Compound & Space group & System & Method & Result \\
\hline
orthorhombic SnTe & Cmcm & -0.5% uniaxial strain parallel to [100] & rev-vdW-DF2 & maximum first-shell bond length around tellurium 3.206 Å; mean strain normal to the load axis 0.174 % \\
GeSi3C4 & P3m1 & -1.5% biaxial strain in the (0001) plane & GFN1-xTB (tight binding) & strain-induced change in total energy 7.808 meV per atom; mean in-plane stress (negative in compression) -7.388 GPa \\